According to r2SCAN, SrAl3 (P63/mmc) has an E$_{f}$ of -0.23 eV per atom.